triclinic C15H17IO3 in P-1, No. 2 by r2SCAN+rVV10 -> ⟨q_Bader⟩(C) 0.14 e, ⟨q_Bader⟩(H) 0.04 e, ⟨q_Bader⟩(O) -1.22 e, ⟨q_Bader⟩(I) 0.77 e
orthorhombic ScMn6Ge6 in Immm, No. 71 by r²SCAN -> ⟨q_Bader⟩(Sc) 1.54 e, ⟨q_Bader⟩(Mn) 0.25 e, ⟨q_Bader⟩(Ge) -0.51 e
RbTl3U2Te6 in C2/m by r2SCAN+rVV10 -> ⟨q_Bader⟩(Rb) 0.76 e, ⟨q_Bader⟩(Tl) 0.48 e, ⟨q_Bader⟩(U) 1.75 e, ⟨q_Bader⟩(Te) -0.95 e
triclinic C22H24N2O6S in P1, No. 1 by r2SCAN+rVV10 -> ⟨q_Bader⟩(C) 0.12 e, ⟨q_Bader⟩(H) 0.05 e, ⟨q_Bader⟩(O) -1.02 e, ⟨q_Bader⟩(N) -0.49 e, ⟨q_Bader⟩(S) 3.23 e
monoclinic PIO4 in C2/c, No. 15 by r²SCAN -> ⟨q_Bader⟩(P) 3.86 e, ⟨q_Bader⟩(I) 1.78 e, ⟨q_Bader⟩(O) -1.41 e
tetragonal HfZrGe2Sb2 in P4mm, No. 99 by r²SCAN -> ⟨q_Bader⟩(Hf) 1.50 e, ⟨q_Bader⟩(Zr) 1.46 e, ⟨q_Bader⟩(Ge) -0.64 e, ⟨q_Bader⟩(Sb) -0.84 e
MgPdCuZn in F-43m by r²SCAN -> ⟨q_Bader⟩(Mg) 1.59 e, ⟨q_Bader⟩(Pd) -1.21 e, ⟨q_Bader⟩(Cu) -0.49 e, ⟨q_Bader⟩(Zn) 0.11 e
Ti6WAl3 in P21/m by r²SCAN -> ⟨q_Bader⟩(Ti) 0.84 e, ⟨q_Bader⟩(W) -2.06 e, ⟨q_Bader⟩(Al) -0.99 e
triclinic U2Np3O10 in P-1, No. 2 by r2SCAN+U -> ⟨q_Bader⟩(U) 2.64 e, ⟨q_Bader⟩(Np) 2.56 e, ⟨q_Bader⟩(O) -1.30 e
monoclinic Ag3IrCl6F2 in C2/m, No. 12 by r²SCAN -> ⟨q_Bader⟩(Ag) 0.86 e, ⟨q_Bader⟩(Ir) 1.21 e, ⟨q_Bader⟩(Cl) -0.41 e, ⟨q_Bader⟩(F) -0.67 e
monoclinic BaCuP2 in P2/m, No. 10 by r²SCAN -> ⟨q_Bader⟩(Ba) 1.36 e, ⟨q_Bader⟩(Cu) 0.08 e, ⟨q_Bader⟩(P) -0.72 e
NiTiS2 in Pnma by r²SCAN -> ⟨q_Bader⟩(Ni) 0.34 e, ⟨q_Bader⟩(Ti) 1.70 e, ⟨q_Bader⟩(S) -1.02 e